{"compound": "non-crystalline SiO2 with 4.1 F atoms per square nanometre", "system": "etch step (*O)SiF3 + Cl2(g) → *OCl + SiClF3(g) (Cl2 breaking the last Si-O back bond; once the site has reacted with 1 HF), at a site where one Si atom starts bonded to F at 1.56, F at 1.56, F at 1.57, O at 1.60 Å, 1.45 nm² cell", "method": "r2SCAN+rVV10", "remark": "one patch of a glass that a learned potential made; one site of one small amorphous model; the surface is metastable, as it has a lower form", "d_O-Cl (new bond, product) [Å]": 1.69}